CsRbHfWO3(BO3)2 (Pna2_1); DFT (r2SCAN); shear modulus: 67 GPa; Young's modulus: 174 GPa